First-principles data

aqueous conversion of [Zr(O2)(H2O)6]²⁺ (distorted dodecahedral, singlet, ligand bound by 2 O) to [Zr(HO2)(OH)(H2O)4]²⁺ (pentagonal bipyramidal, singlet, ligand bound by 1 O and 1 OH, protonated at coordinated O), balanced by liquid water; ligand, in any protonation state: peroxide; ωB97M-V/SMD//B3LYP-D4 with no outer waters (remark: not checked against measurements); standard Gibbs free energy change at 25 °C 6.6 kJ mol⁻¹
the aqueous conversion of [In(C4H5NO4)(H2O)4]⁺ (capped trigonal prismatic, singlet, ligand bound by 1 amine N and 2 carboxyl O) to [In(C4H5NO4)(H2O)3]⁺ (octahedral, singlet, ligand bound by 1 amine N and 2 carboxyl O), balanced by liquid water; ligand, in any protonation state: iminodiacetate; LC-ωPBE-D3(BJ)/SMD//B3LYP-D4 with no outer waters (remark: not checked against measurements); standard Gibbs free energy change at 25 °C -11.1 kJ mol⁻¹